Simulation summary

crystal; symmetry; system; theory; calculated energy gap between occupied and unoccupied states [eV]
SnSi5; P3m1; neutral Sn vacancy, 24-atom cell; GGA-PBEsol; 0.000
trigonal ordered In0.75Ga0.25Se0.75S0.25; P3m1; neutral gallium vacancy (VGa), supercell of 32 atoms; rVV10; 0.000
cubic perovskite BaSnO3; -; -; PBE+D3; 0.024
trigonal ordered In0.5Ga0.5Se0.5Te0.5; P3m1; -; PBE+D3; 0.084
gray selenium (Se); -; substitutional antimony (SbSe), 1 of 27 replaced; DFT-LDA; 0.000
Ge5STe4; Cm; neutral Te vacancy (site 4 of 4), 30-atom cell; HSE06@PBE; 0.352
tetragonal ordered Sn0.5Ge0.25Si0.25; P-4m2; neutral silicon-on-germanium antisite defect (SiGe), supercell of 32 atoms; DFT-LDA; 0.000
trigonal Cd3Hg3Se2Te4; P3m1; neutral mercury vacancy (VHg) (site 3 of 3), supercell of 36 atoms; GGA-PBE; 0.000